Calculated properties

- In2GaTeSe2 in P3m1: HSE06+D3(BJ) calculated largest eigenvalue gap in the neighborhood of the Fermi level 0.799 eV, calculated HOMO-LUMO energy gap ΔE$_{HL}$ 0.799 eV
- Heusler ScNi$_2$Al, zinc on the nickel site, 1 out of 16: r2SCAN meta-GGA electronic DOS in a window of about ±0.4 eV centered on the Fermi energy 0.577 states/eV per atom
- Co7Ge in Pmm2, neutral Co vacancy (site 2 of 5), 32-atom cell, Ge-rich: r2SCAN+rVV10 (remark: doubtful: it includes the strain energy of another functional's geometry) defect formation energy 1.41 eV
- Ba$_2$CdP$_2$ in Cmc2$_1$: DFT (PBEsol) polycrystalline transverse sound velocity 2.237 km/s, Debye temperature derived from elastic moduli 239.3 K